Calculated properties

Task: estimate the PBEsol on HSE06 geometries result for a W(In)-V(In) pair in InGaZnO4 (space group P2/m) (Ga and Zn ordered in rows, charge +2, spin 1, on the In site with 6 O at a mean 2.19 Å and the In site with 6 O at a mean 2.19 Å, about C2 symmetry, nucleus: O with 1 Zn at 2.04 Å and 2 In at 2.20 to 2.22 Å, with the most spin, mean of 2 alike).
Answer: isotropic ¹⁷O hyperfine coupling a -10.1 MHz, axial ¹⁷O hyperfine coupling b (A∥ = a + 2b) -38.1 MHz, quadrupole coupling eQVzz/h of ¹⁷O -7.67 MHz and net spin on the atom (in its Voronoi cell) 0.566 electrons

Task: estimate the HSE06 result for V(O) in theta-Al2O3 (charge -1, spin 1/2, on the O site with 3 Al at a mean 1.79 Å, about Cs symmetry, nucleus: O with 3 Al at 1.81 to 1.86 Å, 4.18 Å from the atom with the most spin, mean of 2 alike).
Answer: isotropic ¹⁷O hyperfine coupling a -36.0 MHz, axial ¹⁷O hyperfine coupling b (A∥ = a + 2b) -3.49 MHz, quadrupole coupling eQVzz/h of ¹⁷O 2.52 MHz, field-gradient asymmetry η 0.02, net spin on the atom (in its Voronoi cell) 0.029 electrons and net s spin on the atom (in its PAW sphere) 0.004 electrons

Q: What does PBEsol on HSE06 geometries give for C(O) in alpha-quartz SiO2 (charge 0, spin 1, about C1 symmetry, nucleus: O with 2 Si at 1.61 to 1.62 Å, 2.78 Å from the atom with the most spin)?
A: The isotropic ¹⁷O hyperfine coupling a is -7.17 MHz, the axial ¹⁷O hyperfine coupling b (A∥ = a + 2b) is -3.18 MHz, the quadrupole coupling eQVzz/h of ¹⁷O is -4.85 MHz and the net spin on the atom (in its Voronoi cell) is 0.045 electrons.

Q: What does DD-PBE0 on HSE06 geometries give for a C(O)-F(O) pair in monoclinic HfO2 (charge +2, spin 1/2, on the O site with 3 Hf at a mean 2.08 Å and the O site with 3 Hf at a mean 2.08 Å, about C1 symmetry, nucleus: O with 4 Hf at 2.12 to 2.25 Å, 3.19 Å from the atom with the most spin)?
A: The isotropic ¹⁷O hyperfine coupling a is -6.45 MHz, the axial ¹⁷O hyperfine coupling b (A∥ = a + 2b) is -2.15 MHz, the quadrupole coupling eQVzz/h of ¹⁷O is -0.87 MHz and the net spin on the atom (in its Voronoi cell) is 0.018 electrons.

Q: What does HSE06 give for As(O) in wurtzite ZnO (charge 0, spin 1/2, about Cs symmetry, nucleus: O with 4 Zn at 1.97 to 1.99 Å, 3.33 Å from the atom with the most spin, mean of 2 alike)?
A: The isotropic ¹⁷O hyperfine coupling a is -14.2 MHz, the axial ¹⁷O hyperfine coupling b (A∥ = a + 2b) is -5.36 MHz, the quadrupole coupling eQVzz/h of ¹⁷O is -0.75 MHz, the field-gradient asymmetry η is 0.85, the net spin on the atom (in its Voronoi cell) is 0.032 electrons and the net s spin on the atom (in its PAW sphere) is 0.002 electrons.

Q: What does PBEsol on HSE06 geometries give for C on O's site in HfZrO4 (space group Pc) (polar orthorhombic phase, Hf and Zr in alternate (001) planes, charge -1, spin 1/2, on the O site with 2 Hf and 2 Zr at a mean 2.19 Å, about C1 symmetry, nucleus: O with 2 Hf at 2.08 to 2.11 Å and 1 Zr at 2.14 Å, 4.27 Å from the atom with the most spin) (remark: this charge is never the stable one)?
A: The isotropic ¹⁷O hyperfine coupling a is -8.29 MHz, the axial ¹⁷O hyperfine coupling b (A∥ = a + 2b) is -3.16 MHz, the quadrupole coupling eQVzz/h of ¹⁷O is 1.58 MHz and the net spin on the atom (in its Voronoi cell) is 0.019 electrons.

Task: estimate the DD-PBE0 on HSE06 geometries result for Al(Zr) in monoclinic ZrO2 (space group P21/c) (charge 0, spin 1/2, about C1 symmetry, nucleus: O with 3 Zr at 2.05 to 2.20 Å, 2.77 Å from the atom with the most spin) (remark: a lower, rearranged state exists).
Answer: isotropic ¹⁷O hyperfine coupling a -7.98 MHz, axial ¹⁷O hyperfine coupling b (A∥ = a + 2b) -7.20 MHz and net spin on the atom (in its Voronoi cell) 0.040 electrons

Q: What does r2SCAN on HSE06 geometries give for a Ti(Ga)-V(Ga) pair in beta-Ga2O3 (charge 0, spin 1, on the Ga site with 4 O at a mean 1.84 Å and the Ga site with 4 O at a mean 1.84 Å, about C2h symmetry, nucleus: O with 2 Ga at 1.98 Å, with the most spin, mean of 2 alike) (remark: in a test radical the isotropic part was over 25% off the all-electron value)?
A: The isotropic ¹⁷O hyperfine coupling a is -51.2 MHz and the axial ¹⁷O hyperfine coupling b (A∥ = a + 2b) is -66.0 MHz.

Task: estimate the PBEsol on HSE06 geometries result for an As(Si)-O(C) pair in 4H-SiC (space group P63mc) (4H polytype, charge +2, spin 1/2, on the hexagonal site of C and the quasi-cubic site of Si, about Cs symmetry, nucleus: O with 3 Si at 1.84 to 1.85 Å, part of the defect, 2.56 Å from the atom with the most spin).
Answer: isotropic ¹⁷O hyperfine coupling a -106 MHz, axial ¹⁷O hyperfine coupling b (A∥ = a + 2b) -12.9 MHz, quadrupole coupling eQVzz/h of ¹⁷O 5.61 MHz and net spin on the atom (in its Voronoi cell) 0.107 electrons

Task: estimate the r2SCAN on HSE06 geometries result for a P(Si)-H(i) pair in sinoite (Si2N2O) (charge -1, spin 1/2, about C1 symmetry, nucleus: O with 1 P at 1.63 Å and 1 Si at 1.64 Å, 1.63 Å from the atom with the most spin) (remark: this charge is never the stable one; in a test radical the isotropic part was over 25% off the all-electron value).
Answer: isotropic ¹⁷O hyperfine coupling a -13.7 MHz and axial ¹⁷O hyperfine coupling b (A∥ = a + 2b) -9.21 MHz

Q: What does DD-PBE0 on HSE06 geometries give for a N(O)-V(O) pair in rutile GeO2 (charge +2, spin 1/2, about C2v symmetry, nucleus: O with 3 Ge at 1.87 to 1.90 Å, 5.15 Å from the atom with the most spin, mean of 4 alike)?
A: The isotropic ¹⁷O hyperfine coupling a is -0.54 MHz, the axial ¹⁷O hyperfine coupling b (A∥ = a + 2b) is -0.38 MHz, the quadrupole coupling eQVzz/h of ¹⁷O is 8.02 MHz and the net spin on the atom (in its Voronoi cell) is 0.002 electrons.

Q: What does DD-PBE0 on HSE06 geometries give for Cu(Ti) in anatase (TiO2) (charge -2, spin 1/2, about C2v symmetry, nucleus: O with 2 Ti at 1.83 to 1.84 Å and 1 Cu at 2.24 Å, 2.24 Å from the atom with the most spin)?
A: The isotropic ¹⁷O hyperfine coupling a is -4.45 MHz, the axial ¹⁷O hyperfine coupling b (A∥ = a + 2b) is -3.07 MHz, the quadrupole coupling eQVzz/h of ¹⁷O is 0.98 MHz and the net spin on the atom (in its Voronoi cell) is 0.012 electrons.

Task: estimate the r2SCAN on HSE06 geometries result for V(Sn) in cassiterite (SnO2) (charge -3, spin 1/2, about C1 symmetry, nucleus: O with 3 Sn at 2.07 to 2.08 Å, 2.61 Å from the atom with the most spin) (remark: in a test radical the isotropic part was over 25% off the all-electron value).
Answer: isotropic ¹⁷O hyperfine coupling a -16.6 MHz and axial ¹⁷O hyperfine coupling b (A∥ = a + 2b) -15.5 MHz

Q: What does HSE06 give for a V(Hf)-H(i) pair in HfSiO4 (space group I41/amd) (charge 0, spin 1/2, about C1 symmetry, nucleus: O with 1 Si at 1.70 Å and 1 Hf at 2.40 Å, with the most spin) (remark: this charge is never the stable one)?
A: The isotropic ¹⁷O hyperfine coupling a is -40.5 MHz, the axial ¹⁷O hyperfine coupling b (A∥ = a + 2b) is -131 MHz, the quadrupole coupling eQVzz/h of ¹⁷O is -14.8 MHz, the field-gradient asymmetry η is 0.31, the net spin on the atom (in its Voronoi cell) is 0.890 electrons and the net s spin on the atom (in its PAW sphere) is 0.012 electrons.